{"compound": "orthorhombic NiSi (111) deposited on orthorhombic SiSe2 (100)", "method": "r²SCAN+rVV10", "remark": "this method failed a lab check: work of separation", "ideal work of separation [J m⁻²]": 0.51}
{"compound": "AlB2-type ThNi2 (10-10) deposited on stannite-type Cu2CdSnTe4 (001)", "method": "r²SCAN+rVV10", "remark": "this method failed a lab check: work of separation", "ideal work of separation [J m⁻²]": 2.43}